Calculated properties

With TM, we obtain for monoclinic Al1 Au1 Cu2 in P2_1/m (remark: doubtful: it includes the strain energy of another functional's geometry) an enthalpy of formation of -0.17 eV atom⁻¹.